Computed values

TaMoO4 [Pm, no. 6] by DFT (LDA) => electronic density of states near the Fermi level (within about 0.2 eV) 0.299 states/eV per atom